Compound  Space group  Case  Theory  E_vac − EF [eV]
RuCoGaGe  F-43m  (110) surface, 10.4 Å film  AM05  4.58